DFT results

At the PBEsol level, Ti2FeIr (space group #225) shows an a-axis lattice constant of 6.031 Å, a mass density of 10.41 g/cm^3, a mean nearest-neighbor separation of 2.611 Å and a shortest interatomic distance of 2.611 Å.

At the r2SCAN level, GdZn2Al2 (space group Fmmm) shows an average volume per atom of 18.4 Å³ per atom.

At the rVV10 level, Cr2AsPS8 (space group #8) shows a formation enthalpy of -0.46 eV/atom.

At the r2SCAN+D3(BJ) level, Si_Ga (site 3 of 8) in Ga8Se5S3 (space group #156) (dopant: Si, 12.5%) (remark: doubtful) shows a M_tot per cell of 0.470 μB and a largest local magnetic moment (spin contribution) of 0.075 μB.

According to r2SCAN, the (110) Pd5Ni surface (space group #123) (d_slab = 3.8 Å) (remark: doubtful) has a near-Fermi-level density of states (DOS, window half-width ≈ 0.2 eV) of 1.095 states/eV per atom and a degree of spin polarisation around E_F of -53.26 %.

At the SCAN level, the (110) Rb2PbO3 surface (space group #62) (d_slab = 7.9 Å) shows a valence band maximum below the vacuum level of 4.43 eV.

At the r2SCAN level, Pb4ZnSnHg2Te8 (space group #12) shows a mass density of 8.056 g/cm^3, a mean nearest-neighbor separation of 3.083 Å, an a-axis lattice constant of 15.44 Å, a b of 8.894 Å, a lattice parameter c of 8.917 Å and a lattice parameter β (conventional cell) of 125.0 degrees.

At the r2SCAN level, V_Pd^× (site 2 of 4) in Pd7Cu3 (space group #12) (30-atom simulation cell) shows a near-Fermi-level density of states (DOS, window half-width ≈ 0.4 eV) of 0.980 states/eV per atom.

At the SG4 level, a neutral Cr vacancy (8-fold site) in Mo4Cr5 (space group I4/mmm) (27-atom cell, Mo-rich) (remark: doubtful: it includes the strain energy of another functional's geometry) shows an energy of formation of 3.26 eV.

According to PBEsol, LiCu3ZrSe4 (space group #215) has an effective mass of electrons of 0.33 m_0.

According to LDA, SnSi5 (space group Cmc21) has a near-Fermi-level density of states (DOS, window half-width ≈ 0.4 eV) of 0.078 states/eV per atom.

According to LDA, Cl_O (4-fold site) in calcium iridate (space group #63) (substituted fraction x = 1/18) (remark: doubtful: it includes the strain energy of another functional's geometry) has a substitution energy of 3.19 eV.

According to PET-MAD-S 1.6 (machine-learned potential), Ta4SiSe8 (space group F-43m) (remark: without LO-TO splitting) has an ω_max(Γ) of 335 cm⁻¹.

At the HSE06 level, W substituting for Mo in VMoO5 (space group P4/n) (1 in 4) (remark: doubtful) shows a M_tot per cell of 4 μB.

According to WC, the (11-20) surface of HfPo (space group P63/mmc) (7.4 Å film) has a WF of 3.66 eV.

At the HSE06 level, the (100) AgIn2AsSe2 surface (space group #119) (d_slab = 10.7 Å) shows a computed VBM–CBM gap of 0.19 eV.

At the r2SCAN level, V_Cl^× in PbFCl-type CaFCl (48-site supercell, all Δμ = 0 relative to the elemental phases) shows an energy of formation of 4.90 eV.

According to HSE06, Cu substituting for Pt in A15 Nb3Pt (space group Pm-3n) (1 in 8) has a substitution energy of 2.15 eV.

According to r2SCAN, Cs2KHSe2O8 (space group #12) has a formation enthalpy of -1.38 eV/atom.

At the r2SCAN level, P_Li^× in lithium cobalt phosphate (space group #15) (42-site supercell, all Δμ = 0 relative to the elemental phases) shows an energy of formation of 7.07 eV.

At the PBEsol+SOC level, the (110) surface of Sc3Co2Pd (space group P4/mmm) (4.4 Å film) shows a near-Fermi-level density of states (DOS, window half-width ≈ 0.2 eV) of 0.959 states/eV per atom and a largest local magnetic moment (spin contribution) of 0.001 μB.

According to r2SCAN, A15 V3Au has a near-Fermi-level density of states (DOS, window half-width ≈ 0.4 eV) of 1.336 states/eV per atom.

At the PBEsol level, Ti4Au4Al3In (space group #44) shows an isotropic aggregate V_S of 2.429 km/s and a θ_D from the mean sound velocity of 318.2 K.

According to HSE06+BSE, a freestanding sheet of SnZnSeTe (space group #186) (layer count 1) has a binding energy E_b of the lowest-energy direct exciton of 0.449 eV and an optical gap (lowest bright exciton) of 1.825 eV.

At the PET-MAD-S 1.6 (machine-learned potential) level, the (010) TaVWSi6 surface (space group #42) (d_slab = 15.8 Å) shows a surface energy of 2.04 J/m^2.

According to SevenNet-l3i5 (machine-learned potential), Li_Ni in Pt3NiCuAl3 (space group #146) (substituted fraction x = 1/4) has a substitution energy of -0.05 eV.

Measurements on La2SnSe5 (phase not stated) find an optical gap of 1.65 eV. According to PBEsol, La2SnSe5 (space group #55) has a computed VBM–CBM gap of 0.00 eV.

According to r2SCAN+SOC, W_Nb (next to 2 Hf, 10 Nb and 2 Ti) in HfTiNb6 (space group #65) (substituted fraction x = 1/24) (remark: doubtful: it includes the strain energy of another functional's geometry) has a substitution energy of 0.06 eV.

At the PBEsol level, HfZrGe (space group #189) shows an average volume per atom of 19.4 Å³ per atom.

At the r2SCAN level, the (110) Zr2Pt2AlBi surface (space group #122) (d_slab = 11.2 Å) shows a valence band maximum below the vacuum level of 3.94 eV.

At the HSE12s level, a freestanding sheet of At2Br (remark: doubtful: it relaxed to a cell whose proportions differ from the given one's by over 8%) shows an EA of 4.49 eV.

According to HSE06, the (100) magnesium sesquicarbide surface (space group #12) (d_slab = 18.6 Å) has a surface energy of 1.75 J/m^2.